Calculated properties

Calculations on TaCoNi (Cmcm) with SCAN+rVV10 yield an electronic DOS in a window of about ±0.2 eV centered on the Fermi energy of 0.691 states/eV per atom.
Calculations on WCoAs<sub>2</sub> (P6<sub>3</sub>/mmc) (cell parameters taken from CoWP<sub>2</sub>) with HSE06 yield an electronic DOS in a window of about ±0.2 eV centered on the Fermi energy of 0.317 states/eV per atom.
With LAK, we obtain for Pd<sub>2</sub>BaAsSb (I4/mmm) an electronic DOS in a window of about ±0.2 eV centered on the Fermi energy of 0.379 states/eV per atom.
Calculations on Ti<sub>2</sub>S<sub>3</sub> (R-3) with r²SCAN yield an electronic DOS in a window of about ±0.2 eV centered on the Fermi energy of 0.588 states/eV per atom.
Calculations on Cd2LaNi (Cmcm) (+1.5% uniaxial strain along [010]) with r2SCAN-L yield an electronic DOS in a window of about ±0.2 eV centered on the Fermi energy of 0.490 states/eV per atom.
Calculations on MoWTa<sub>2</sub>N<sub>4</sub> (P3m1) (at a pressure of 2 GPa) with LDA yield an electronic DOS in a window of about ±0.2 eV centered on the Fermi energy of 0.291 states/eV per atom.
Calculations on Mo<sub>4</sub>Ti<sub>5</sub> (P-3m1) with HISS yield an electronic DOS in a window of about ±0.2 eV centered on the Fermi energy of 0.665 states/eV per atom.
With LDA, we obtain for Ta<sub>4</sub>N<sub>5</sub> (I4/m) ((100)-plane biaxial strain: -3%, cell clamped out of plane) an electronic DOS in a window of about ±0.2 eV centered on the Fermi energy of 0.169 states/eV per atom.
With optB88-vdW, we obtain for WLuF<sub>6</sub> (Fm-3m) an electronic DOS in a window of about ±0.2 eV centered on the Fermi energy of 1.690 states/eV per atom, a Voigt–Reuss–Hill shear modulus of 25.52 GPa, a polycrystalline Young's modulus (Hill) of 70.18 GPa, a stiffness matrix element C11 of 252.9 GPa, a stiffness matrix element C12 of 14.23 GPa and a stiffness matrix element C44 of 1.46 GPa.
Calculations on CuCsAs (C2/m) (-0.5% biaxial strain parallel to (100)) with GGA-PBEsol yield an electronic DOS in a window of about ±0.2 eV centered on the Fermi energy of 0.679 states/eV per atom.
Calculations on WTaZr (Imma) with rev-vdW-DF2 yield an electronic DOS in a window of about ±0.2 eV centered on the Fermi energy of 1.133 states/eV per atom.
Calculations on TiZnAl (P63/mmc) (-1% uniaxial strain along [1-100]) with GGA-PBEsol (remark: doubtful) yield an electronic DOS in a window of about ±0.2 eV centered on the Fermi energy of 0.508 states/eV per atom.
Calculations on NbTaZr<sub>2</sub>Ge<sub>2</sub> (Immm) ((001)-plane biaxial strain: +2.4%, cell clamped out of plane) with GGA-PBEsol (remark: doubtful: the average over energy may be far from the value at the Fermi level itself, and can even change the other way) yield an electronic DOS in a window of about ±0.2 eV centered on the Fermi energy of 0.513 states/eV per atom.
Calculations on ZnCu<sub>2</sub>CrN (P4/mmm) (-4.5% biaxial strain parallel to (001)) with LDA yield an electronic DOS in a window of about ±0.2 eV centered on the Fermi energy of 0.515 states/eV per atom, a spin polarisation of the electronic states near the Fermi level of 33.89 %, a largest atomic spin magnetic moment of 0.876 Bohr magnetons, a MAE (positive for easy axis) of -0.005 meV atom⁻¹, a K<sub>MCA</sub> (> 0 for an easy axis) of -0.077 MJ/m³ and an orbital moment of the most magnetic element of -0.003 Bohr magnetons.
With GGA-PBEsol, we obtain for Zn<sub>4</sub>Li<sub>5</sub>Ta (P4/mmm) (remark: doubtful) an electronic DOS in a window of about ±0.2 eV centered on the Fermi energy of 0.459 states/eV per atom.
Calculations on TiLu<sub>2</sub>CaP<sub>4</sub> (P2/m) with r²SCAN yield an electronic DOS in a window of about ±0.2 eV centered on the Fermi energy of 0.152 states/eV per atom.
With GGA-PBEsol, we obtain for Ag<sub>2</sub>Co<sub>4</sub>NbTi (P-4m2) an electronic DOS in a window of about ±0.2 eV centered on the Fermi energy of 0.626 states/eV per atom, a spin polarisation of the electronic states near the Fermi level of -58.75 % and a largest atomic spin magnetic moment of 0.332 Bohr magnetons.
With rSCAN, we obtain for Ga<sub>3</sub>Co<sub>4</sub>Mo (I4/mmm) an electronic DOS in a window of about ±0.2 eV centered on the Fermi energy of 0.364 states/eV per atom, a spin polarisation of the electronic states near the Fermi level of 56.03 % and a largest atomic spin magnetic moment of 0.924 Bohr magnetons.
Calculations on SnNiCu<sub>2</sub> (P4/mmm) with LDA yield an electronic DOS in a window of about ±0.2 eV centered on the Fermi energy of 0.439 states/eV per atom and a mean carrier speed at the Fermi energy of 7.101 10⁵ m/s.
Calculations on TiNbN (P4/nmm) with HSE06 yield an electronic DOS in a window of about ±0.2 eV centered on the Fermi energy of 0.273 states/eV per atom, a Voigt–Reuss–Hill shear modulus of 104.7 GPa, a polycrystalline Young's modulus (Hill) of 272.0 GPa, a stiffness matrix element C11 of 403.2 GPa, a stiffness matrix element C12 of 179.9 GPa and a stiffness matrix element C13 of 150.3 GPa.
Calculations on ZnPbTe<sub>2</sub> (P3m1) (cell parameters taken from HgZnTe<sub>2</sub>) with LDA yield an electronic DOS in a window of about ±0.2 eV centered on the Fermi energy of 0.116 states/eV per atom.
With BEEF-vdW, we obtain for CrRu3 (Pm-3m) (+2.4% uniaxial strain along [001]) an electronic DOS in a window of about ±0.2 eV centered on the Fermi energy of 1.166 states/eV per atom, a mean carrier speed at the Fermi energy of 4.095 10⁵ m/s, a strain energy E<sub>s</sub> of 5.786 meV atom⁻¹ and an axial stress under uniaxial loading (tensile positive) of 5.577 GPa.
With r²SCAN, we obtain for Ti2CrIr2NiGa2 (P-4m2) (remark: doubtful) an electronic DOS in a window of about ±0.2 eV centered on the Fermi energy of 0.474 states/eV per atom, a spin polarisation of the electronic states near the Fermi level of -5.48 %, a Voigt–Reuss–Hill shear modulus of 60.27 GPa, a polycrystalline Young's modulus (Hill) of 164.1 GPa, a stiffness matrix element C11 of 328.6 GPa and a stiffness matrix element C12 of 76.75 GPa.
Calculations on NbSe (P6<sub>3</sub>/mmc) with HSE06 yield an electronic DOS in a window of about ±0.2 eV centered on the Fermi energy of 0.588 states/eV per atom and a mean carrier speed at the Fermi energy of 6.462 10⁵ m/s.